First-principles data

Calculations on LiSi₂B (#137) with r2SCAN (remark: without LO-TO splitting) yield a highest optical phonon frequency at Γ of 699 1/cm.

With HSE06, we obtain for Li₃TbBi₂ (#164) a thermoelectric power of the undoped crystal at room temperature with density-of-states scattering of 116 μV K⁻¹, a thermoelectric power of the undoped crystal at 600 K with density-of-states scattering of 104 μV K⁻¹ and a thermoelectric power of the undoped crystal at 900 K with density-of-states scattering of 92 μV K⁻¹.

Calculations on fluorite-type uranium dinitride with r2SCAN yield an average LO phonon energy of 73 meV.

With r2SCAN, we obtain for Ba₂CuUO₆ (#87) (300 K) a median mean free path of heat-carrying phonons of 2.4 nm, a κ-weighted median phonon speed of 2.0 km s⁻¹ and a τ_median of heat-conducting phonons of 1.8 ps.

Calculations on MgHfNi₂Bi₂ (#122) (300 K) with r2SCAN yield a lattice thermal conductivity along the a axis within a single 100 nm grain of 4.4 W/m·K, a lattice contribution to the thermal conductivity along b within one grain of size 100 nm of 4.4 W/m·K and a c-axis κ_ph within one 100 nm crystallite of 3.7 W/m·K.

Calculations on iron(II) titanate (#9) with r2SCAN+U yield an energy above the ground-state hull of 25 meV atom⁻¹ and a volumetric mass density of 4.79 g/cc. As measured, FeTiO3 (ilmenite, R-3) has a density of 4.5 g/cm³.

With r2SCAN, we obtain for δ-holmium(III) sulfide an electron Fröhlich coupling constant of 1.58, an electron polaron binding energy of 58 meV, an electron polaron mass of 0.80 m_e, an α_h of 1.92, a hole polaron stabilization energy of 71 meV and a h⁺ polaron eff. mass of 1.3 m_e.

With r2SCAN, we obtain for barium tellurite (#14) an ε_inf of 3.38, an ionic part of the relative permittivity of 6.05, a refractive index (RI) of 1.84, a birefringence of 0.105, a sub-bandgap reflectance of 0.087 and an electronic polarisability of 10.4 Å³ per formula unit.